Simulation summary

When Ag2AlGaSe4 [Pc] is calculated with MS-B86bl (remark: doubtful: it includes the strain energy of another functional's geometry), the AgAlSe2–AgGaSe2 mixing energy (Pna21 endmembers as reference) is 1.533 meV per atom.